DFT (r2SCAN) predicts that a Ga atom (bonded to 4 O; 3.11 Å from the defect) at interstitial H (charge -1; as a hydroxyl; nearest metals Zn at 2.4 Å, Ga at 2.5 Å, Ga at 2.7 Å, Zn at 2.9 Å and Zn at 2.9 Å) in amorphous-phase InGaZnO4 (remark: such values missed their lab check; a learned potential made the glass; it may ionize in a larger cell; metals trap two of the electrons, and in HSE06 such forms are almost never as stable as charge +1) has a ⁷¹Ga quadrupole coupling C_Q (eQV_zz/h) of 39.8 MHz and an electric-field-gradient (EFG) asymmetry η of 0.15.